DFT results

Ga₂RhLi (space group Fm3̄m, no. 225), monocrystalline, zero surface specularity, mean over crystallographic orientations | r2SCAN + SOC + a Boltzmann size-effect model (remark: not checked against measurements; its bulk resistivity comes from a calculation that missed its lab check) | ρ(295 K) of a square wire, w = h = 5 nm 32.7 uOhm cm | ρ(295 K) of a square wire, w = h = 10 nm 24.5 uOhm cm | ρ(295 K) of a square wire, w = h = 20 nm 20.5 uOhm cm | ρ(295 K) of a square wire, w = h = 50 nm 18.3 uOhm cm
β-Si3N4 (space group P63/m), Hf on Si's site, in its lowest form at each charge | r²SCAN (remark: the supercell may bias an open shell's anisotropy; not checked against measurements) | change in formation energy per unit tensile biaxial strain in the (001) plane for charge state -1 with the Fermi level at the valence band maximum -273 meV/% | lowest slope of formation energy vs. tensile strain among defect orientations, uniaxial stress along [100], charge -1, Fermi level at the valence band maximum -166 meV/% | max ∂E_form/∂ε for [100] uniaxial stress, tension positive, maximum taken over orientations, charge state q = -1, εF = VBM -27 meV/%
Gd-doped, O-deficient tetragonal ZrO₂ (P42/nmc) with Gd on 6.25% of cation sites and compensating vacancies on 1.56% of O sites, lattice-matched to the polar phase's (001) plane under 0% biaxial strain, own minimum-energy orientation, cation disorder from a single Zr₃₀Gd₂O₆₃ SQS | HSE06 on r2SCAN+rVV10 geometries (remark: not checked against measurements; 4f levels left out) | highest occupied electronic level measured from that of the polar Pca2_1 film, with energies lined up at the anions -0.13 eV | conduction band minimum relative to that of the polar Pca21 film (aligned at the anions) 0.46 eV
polar orthorhombic (Pca2_1) ZrO₂, Gd on 3.12% of cation sites, Sc on 3.12% of cation sites, compensating O vacancies on 1.56% of O sites, fully relaxed at zero stress, one Zr₃₀GdScO₆₃ special quasirandom structure, uniform switching path that exchanges the polar and spacer layers | r²SCAN (remark: the same calculation in r2SCAN+rVV10 missed its lab check; real films switch at far lower fields) | intrinsic Ec from the steepest slope of the path (forward) 8.4 MV/cm | intrinsic coercive field from the maximum slope of the switching path, backward 5.7 MV/cm
gaseous GaMe2(SiCl3) | PBE0-D3(BJ) | permanent electric dipole moment 3.27 D | highest occupied molecular orbital (HOMO) energy -7.48 eV | computed H-L gap 5.55 eV | zero-point vibrational energy (ZPVE) 203.0 kJ mol⁻¹ | standard entropy S° at 298 K 487 J/(mol K) | harmonic vibrational frequency of the most intense IR band 555 cm⁻¹
amorphous Si₂N₂O functionalized with NH₂ at 1.7/nm², OH at 3.4/nm² and NH at 3.4/nm², reaction O-H* + SnCl4 → O-SnCl3* + HCl, A = 1.18 nm² per cell | ωB97M-V//r2SCAN+rVV10 (remark: not checked against measurements; its edge-sharing tetrahedra may be unusually reactive; one patch of a glass that a learned potential made; the slab has a lower form) | adsorbed-product state energy with respect to the isolated reactants -0.36 eV | overall reaction energy, separated reactants to separated products -0.16 eV | ΔE_des (gaseous product) 0.21 eV
solid Cu(C7H11N2)2 (C7H11N2 has SMILES CC([NH-])=CC1=NCCC1), molecular crystal, space group P1̄, Z = 2 in the primitive cell | r2SCAN-D4//rev-vdW-DF2 (remark: the same calculation in rev-vdW-DF2 missed its lab check on differences between like compounds) | vibrationless sublimation energy Δ_subE at 0 K 137.9 kJ mol⁻¹ | Δ_subH at 298 K 131.6 kJ mol⁻¹ | van der Waals (D4) contribution to the static-lattice sublimation energy 85.1 kJ mol⁻¹
AlH(CH₃)₂I* + TiI₃* → Al(CH₃)₂I* + TiHI₃* on Al₃Ti(110) (Al termination) | r2SCAN+rVV10//rev-vdW-DF2 (remark: the same calculation in rev-vdW-DF2 missed its lab check; a bond is so stretched that an adsorbate may be little more than its pieces; the saddle is only one stage's, and another may be higher; the barrier may be far too high, as the path may not begin at the reactant's lowest pose; DFT didn't follow the whole path) | reaction barrier referenced to the separately adsorbed reactants 0.51 eV
bare (110)-oriented molybdenum surface, C atom (in CH3; bonded to 3 H, and to 3 Mo of the surface) of the adsorbed product of the step GaMe3 → GaMe2* + Me*, adsorbed at an areal density of 0.89/nm² | r2SCAN on r2SCAN+rVV10 geometries (remark: the product may have lower forms) | Bader atomic charge q(C) in the electronic ground state -0.58 e | Bader charge on C in the core-hole state, including the charge of the hole -1.29 e | Bader electrons gained by the adsorbate upon core-hole creation (overestimates the charge transfer) 0.65
rutile TiO₂ with 2 Al_Ti and 2 Li_i per 8-f.u. cell, lowest-energy configuration found, relaxed to zero stress, space group C2, ideal rutile axes with a ≤ b, single domain at 0 K and constant strain | GGA-PBEsol (remark: the same calculation in r2SCAN+rVV10 missed its lab check; undoped rutile TiO2 comes out much too soft) | large-signal εr (E ∥ c, ±1 MV/cm) 55.0 | dielectric polarization induced by a c-axis bias of 1 MV/cm of the stiffer polarity 4.74 μC/cm2 | charged energy density at 1 MV/cm along c, in the less polarisable sense 2.35 J/cm³ | dielectric polarization induced by a c-axis bias of 1 MV/cm of the softer polarity 4.83 μC/cm2 | energy stored per unit volume at 1 MV/cm with the field along c in the more easily polarised sense 2.40 J/cm³
otherwise hydrogen-terminated Si(110) surface, loss peak (mostly the symmetric Ge-H stretch of GeH3 bonded to Ge) in the infrared difference spectrum (after less before, reacting groups only, field normal to the surface, 20 cm-1 line width) of the step GeH3* → GeH* + H2(g) (at two bonded surface atoms (Ge-GeH3 and Ge-H)), in-plane cell area of 1.3 nm² | r2SCAN+rVV10 (remark: not checked against measurements; this method's intensities are noisy on Si and Ge, and weak ones by twofold or more; the product may have lower forms) | per-cell reduction in infrared intensity IIR, from peak height as a single-line equivalent 44 km/mol
gas-phase electron-impact dissociative ionization e + RhCl(PF₃) → RhCl⁺ + PF₃ + 2e | PBE0-D3(BJ)//ωB97X-D3(BJ) (remark: not checked against measurements; a ground state's spin is unsure) | thermochemical onset at 0 K 10.81 eV